DFT-PBEsol gives Al3Co5 (space group Im-3m, #229) a density of states within about 0.2 eV of the Fermi energy of 1.120 states/eV per atom, a near-E_F spin polarization of -37.64 %, a G_H of 72.16 GPa, a Hill-averaged Young's modulus of 192.4 GPa, an elastic stiffness coefficient c11 of 230.7 GPa and an elastic stiffness coefficient c12 of 172.4 GPa. DFT-r2SCAN gives HfNi6Sn (space group P4/mmm) a density of states within about 0.2 eV of the Fermi energy of 0.365 states/eV per atom. LDA (VWN) gives cobalt monosilicide (space group Pnma, #62) (biaxially strained by -2.4% in the (001) plane) a density of states within about 0.2 eV of the Fermi energy of 0.462 states/eV per atom. r2SCAN+rVV10 gives AuCo7 (space group Fm-3m, #225) a density of states within about 0.2 eV of the Fermi energy of 0.969 states/eV per atom, a near-E_F spin polarization of -72.84 % and a highest spin moment of any atom of 1.962 Bohr magnetons. GAM gives GaNiRuSc (space group F-43m, #216) (same cell size and shape as ScRuNiAl) a density of states within about 0.2 eV of the Fermi energy of 0.321 states/eV per atom, an average Fermi velocity of 3.631 10⁵ m/s and a highest spin moment of any atom of 0.000 Bohr magnetons. SG4 predicts that OSn2Zr6 (space group Fm-3m, #225) has a density of states within about 0.2 eV of the Fermi energy of 1.089 states/eV per atom. AM05 gives B2 LaMg (space group Pm-3m, #221) a density of states within about 0.2 eV of the Fermi energy of 1.022 states/eV per atom, an average Fermi velocity of 3.650 10⁵ m/s, an unscreened plasma energy averaged over polarisation directions of 3.733 eV and a direction-averaged ρλ of 14.79 10⁻¹⁶ Ω m². DFT-r2SCAN gives Fe5O3Zr (space group P31m, #157) a density of states within about 0.2 eV of the Fermi energy of 0.532 states/eV per atom, a near-E_F spin polarization of -67.76 % and a highest spin moment of any atom of 3.187 Bohr magnetons. DFT-PBEsol gives GeSb2Se2Te2 (space group R-3m) (+2% biaxial strain in the (10-10) plane) a density of states within about 0.2 eV of the Fermi energy of 0.160 states/eV per atom, a strain energy per atom of 6.066 meV atom⁻¹ and a half-trace of the in-plane stress tensor (compression negative) of 1.740 GPa. DFT-r2SCAN predicts that TiRuPtCu (space group Pmmm) has a density of states within about 0.2 eV of the Fermi energy of 0.883 states/eV per atom, an average Fermi velocity of 2.720 10⁵ m/s, an unscreened plasma energy averaged over polarisation directions of 4.184 eV and a direction-averaged ρλ of 10.07 10⁻¹⁶ Ω m². WC predicts that Co3IrNb2 (space group R-3m, #166) has a density of states within about 0.2 eV of the Fermi energy of 1.559 states/eV per atom. PBEsol+SOC predicts that GaLu2 (space group I4/mmm, #139) (same cell size and shape as Y2Ga) has a density of states within about 0.2 eV of the Fermi energy of 0.806 states/eV per atom and an average Fermi velocity of 3.376 10⁵ m/s.